Calculated properties

an O vacancy holding one H in amorphous In-Zn oxide (In:Zn = 1:3) by HSE06 (remark: a learned potential made the glass; not checked against measurements; leaves out levels buried in the valence band; some of its traps are shallow in r2SCAN, and may ionise in a larger cell) -> scatter (standard deviation) over sites of the occupied Kohn-Sham defect level, q = -1 0.27 eV
gas-phase reaction AlEt2Cl → AlHEtCl + C2H4 by transition-state theory on ωB97M(2)//PBE0-D3(BJ) (remark: not checked against measurements) -> decadic logarithm of k∞ in s⁻¹ at a temperature of 200 °C -3.5, decadic logarithm of k∞ in s⁻¹ at a temperature of 300 °C -0.6, decadic logarithm of k∞ in s⁻¹ at a temperature of 400 °C 1.4
bilayer-stepped 4H-SiC(0001), otherwise H-saturated, reaction C2H2(g) → C2H2* (addition to dangling bonds; one C atom bonds to each site) at an atom of a step's edge and a top atom bonded to it (bare C and bare Si), 2.62 nm² supercell by r2SCAN+rVV10 -> transition-state interatomic distance of the C–C bond made in the reaction 2.72 angstrom, TS distance between the C and Si atoms that become bonded 2.11 angstrom, lower bound on the imaginary frequency of the transition state 189 cm⁻¹
pair of neutral O and In atoms in vacuum, lowest state found, E(AB) − E(A) − E(B) by scalar-relativistic Hartree-Fock (remark: not checked against measurements) -> interaction potential at an internuclear distance of 0.5 Å 803.0 eV, interaction potential at an internuclear distance of 0.6 Å 446.8 eV, interaction potential at an internuclear distance of 0.7 Å 261.4 eV, interaction potential at an internuclear distance of 0.8 Å 159.1 eV, interaction potential at an internuclear distance of 0.9 Å 99.59 eV, interaction potential at an internuclear distance of 1 Å 63.61 eV
monoclinic HfO2 [P21/c], C on O's site next to interstitial H, on the O site with 4 Hf neighbours at a mean 2.20 Å, net spin 1 μB at charge -2 and 0 μB at charge -3 by r2SCAN (remark: one charge is never the lowest (negative U); the pair isn't bound at some charges; such energies were too low in their lab check) -> vertical PL energy, conduction band electron captured by the defect at q = -2 1.22 eV, vertical optical transition energy for electron ionization at q = -3 3.04 eV
zinc-blende AlP [F-43m], Sb on Al's site, charge +2, no free-carrier scattering, 1e20 defects/cm³ by HSE06 (partly with r2SCAN force constants) + T-matrix and Boltzmann transport (remark: the same calculation in r2SCAN missed its lab check on dopants that give free carriers; the defect's scattering is probably a little low) -> κ_L reduction at 300 K 59 %, increase in inverse thermal conductivity at 300 K 14 m K/kW
h-boron nitride [P63/mmc], substitutional carbon on the nitrogen site, at the measured lattice, charge 0, spin 1/2, about D3h symmetry, nucleus: N with 3 B at 1.45 Å, 3.61 Å from the atom with the most spin, mean of 6 alike by HSE06 -> smallest-magnitude principal value of the ¹⁴N hyperfine tensor 0.10 MHz, principal component of A(¹⁴N) with the second-largest magnitude 0.11 MHz, largest-magnitude principal value of the ¹⁴N hyperfine tensor 1.17 MHz, part of the ¹⁴N hyperfine constant a_iso due to core-electron spin polarization -0.25 MHz
wurtzite GaN [P63mc], B on Ga's site next to interstitial N, charge +2, spin 1/2, about Cs symmetry, nucleus: N with 1 N at 1.39 Å and 2 Ga at 2.00 to 2.01 Å, 1.39 Å from the atom with the most spin, mean of 2 alike by DD-PBE0 on HSE06 geometries -> ¹⁴N isotropic hyperfine coupling constant 2.06 MHz, ¹⁴N dipolar HFCC A_dip (A∥ = A_iso + 2A_dip) 7.01 MHz, C_Q(¹⁴N) 4.53 MHz, spin-up minus spin-down electron count in the atom's Voronoi cell 0.121 electrons